DFT results

1. Mn₅Mg₂STe₆ (space group #160), with the lattice vectors of Mg₂Zn₅STe₆: r²SCAN (remark: without LO-TO splitting) highest zone-center phonon frequency 398 cm-1